Computed values

According to r2SCAN+rVV10, NiPtPd2Si4 (Pm) (1 + 1 superlattice) (remark: doubtful: it includes the strain energy of another functional's geometry) has an energy of formation of -0.55 eV per atom.

According to DFT (PBE), Al3SbAs2 (P3m1) has an energy of formation of -0.34 eV per atom.

According to SevenNet-l3i5+D3(BJ) (machine-learned potential), Sc2InN3 (P3m1) has an energy of formation of -1.15 eV per atom.

According to MACE-MPA-0+D3(BJ) (machine-learned potential), In2Ga2Sb3As (Pm) (2 + 2 superlattice) has an energy of formation of -0.09 eV per atom.

At the PET-MAD-S 1.6 (machine-learned potential) level, a 2D form of MoSe2 (remark: doubtful: it includes the strain energy of another functional's geometry) shows an energy of formation of -0.73 eV per atom.

According to DFT-LDA, ZrTiGe2 (Amm2) has an energy of formation of -0.61 eV per atom.

At the DFT (PBEsol) level, Pd2SnPtTe4 (Pm) (1 + 1 superlattice) shows an energy of formation of -0.25 eV per atom.

At the DFT (PBEsol) level, FeRuSiP (Pm) (2 + 2 superlattice) shows an energy of formation of -0.63 eV per atom.

At the revPBE+D3(BJ) level, Ge4S4Se3Te (P3m1) (remark: doubtful: it includes the strain energy of another functional's geometry) shows an energy of formation of -0.27 eV per atom.

At the DFT (PBE) level, chalcopyrite CuAlSe2 (I-42d) shows an energy of formation of -0.63 eV per atom.

According to SevenNet-l3i5 (machine-learned potential), Co2NiCu (P2/m) has an energy of formation of 0.05 eV per atom.

At the DFT (PBE) level, ScInN2 (P3m1) (4 + 4 superlattice) (remark: doubtful: it includes the strain energy of another functional's geometry) shows an energy of formation of -0.83 eV per atom.